Simulation summary

Formula  Space group  Theory  Remark  Magnetic moment [μB per atom]
RbHo(SO4)2  P-3m1  r2SCAN  4f moments left out  0.00
HfTaN2  P6_3/mmc  PBE  -  0.00
Cs4Ag2O  I4/mmm  PBE  -  0.00
La2MgZn2  P4/mbm  r2SCAN  -  0.26
FeSeI  Pmn2_1  r2SCAN+rVV10  -  0.00
Ba2YbSbO6  Fm-3m  r2SCAN  -  0.00
Ca4FeO5  C2/m  r2SCAN+U  the magnetic order is undecided  0.40
ThFe5  P6/mmm  r2SCAN  -  1.93